{"compound": "H-terminated Si(111) (initially one H per surface Si) with 2.6 H atoms per nm² replaced by F", "system": "recoil ejection of F from the surface, kick along the outward normal to the F atom, which has 1 F-Si bond to the surface and is outermost, 1.15 nm² cell at 0 K, one trajectory after a recoil of 6.659 eV", "method": "r2SCAN molecular dynamics", "normal translational energy En of F at time 6.87 fs [eV]": 5.00, "normal translational energy En of F at time 15.18 fs [eV]": 3.16, "normal translational energy En of F at time 24.18 fs [eV]": 2.01, "normal translational energy En of F at time 36.18 fs [eV]": 1.32, "normal translational energy En of F at time 51.18 fs [eV]": 0.98, "normal translational energy En of F at time 67.68 fs [eV]": 0.80}
{"compound": "bare TiN(100) + 1.4 F/nm²", "system": "recoil ejection of F from the surface, kick along the outward normal to the F atom, which has 1 F-Ti bond to the surface and is outermost, 0.71 nm² cell at 0 K, one trajectory after a recoil of 6.416 eV", "method": "r2SCAN molecular dynamics", "remark": "the fragment may still share charge with the slab where its flight was stopped", "normal translational energy En of F at time 6.9 fs [eV]": 5.25, "normal translational energy En of F at time 14.78 fs [eV]": 3.90, "normal translational energy En of F at time 22.28 fs [eV]": 3.10, "normal translational energy En of F at time 32.41 fs [eV]": 2.46, "normal translational energy En of F at time 43.48 fs [eV]": 2.26}